First-principles data

Compound, Symmetry, Case, Method, Electron affinity χ [eV]
WO2F2, -, "W-site Nb (Nb_W) in a sheet, 25% Nb", HISS, 8.33
TiSn3S8, P2/m, "sheet, 1 layer", LDA, 6.20